- C8H14N4NiO8 (C2/c): r2SCAN+rVV10 average volume per atom 8.0 A^3/atom
- Zr2NiAl (P21/m): r2SCAN meta-GGA average volume per atom 17.6 A^3/atom
- IrFeZr4 (I422): r2SCAN meta-GGA average volume per atom 19.8 A^3/atom
- PuFe2Cl8 (C2/m): r2SCAN+U+rVV10 average volume per atom 26.9 A^3/atom